β-Si3N4(0001) with 6.0 NH2 and 6.0 NH per nm², Ni atom (in C5H5Ni; bonded to 2 C, and to 3 N of the surface) of the adsorbed product of the step N-H* + NiCp2 → N-Ni(C5H5)* + CpH, coverage 0.67 per nm² by HSE06 ΔSCF on r²SCAN+rVV10 geometries (remark: its lab check passed, but had no case like this; its calibration, in a metal, may not carry over; the product may have lower forms; less sure, as electrons probably drifted into a level that the hole pulls down; functionals disagree widely; less sure for a transition metal in a compound) => Ni 2p3/2 binding energy (referenced to the vacuum level of the adsorbate-free surface, calibrated to one measured line) 858.11 eV
NiSi(010) (clean surface, Pnma indexing, b = shortest axis), surface Ni atom (bonded to 5 Si, and to Cl of the adsorbate; 0.2 Å above the adsorbate-free surface's top heavy atom) beside reacted WCl5 (split into Cl4W (on Ni and Si) and Cl (on Si)), adsorbate coverage of 0.89 per nm² by RPBE ΔSCF on r²SCAN+rVV10 geometries (remark: its lab check passed, but had no case like this; the thin slab distorts; the surface is metastable, as it has a lower form; its calibration, in a metal, may not carry over; other products may be lower) => E<sub>B</sub>(Ni 2p3/2) (E<sub>F</sub> = 0, calibrated to one experimental line) 852.53 eV
H-terminated Si(100)-(2×1) (one H per dimer atom), Ni atom (in C5H7NiO2; bonded to 2 O, and to 2 Si of the surface) of the adsorbed product of the step Si-H* + Ni(acac)2 → Si-Ni(acac)* + Hacac, adsorbate coverage of 0.85 per nm² by PBEsol ΔSCF on r²SCAN+rVV10 geometries (remark: its lab check passed, but had no case like this; its calibration, in a metal, may not carry over; the product may have lower forms; less sure for a transition metal in a compound) => Ni 2p3/2 binding energy (referenced to the vacuum level of the adsorbate-free surface, calibrated to one measured line) 857.04 eV